Simulation summary

[MS-B86bl] 4H-SiC, initial symmetry P63mc, configuration 2: calculated minimum direct band gap = 3.550 eV [observed: SiC (cubic, F-43m): smallest direct gap = 6.0 eV (300 K)]
[PET-OMAD-S (machine-learned potential)] HfTiGe (No. 129), +1% (110) biaxial strain: E_strained − E_unstrained = 3.019 meV per atom, average of the two in-plane principal stresses (tension taken as positive) = 2.772 GPa